Calculated properties

## ScAgSe<sub>2</sub> [P3m1, no. 156], carriers: electrons, per-atom: 0.1
r2SCAN results
superconducting critical temperature T<sub>c</sub> with 0.1 added electrons per atom in r2SCAN: 0.9 K
anisotropic T<sub>c</sub> at a doping of 0.1 electrons per atom (r2SCAN): 1.1 K
r2SCAN λ<sub>ep</sub> at 0.1 e⁻/atom doping: 0.55
r2SCAN logarithmically averaged phonon energy ħω_log with 0.1 added electrons per atom: 6.0 meV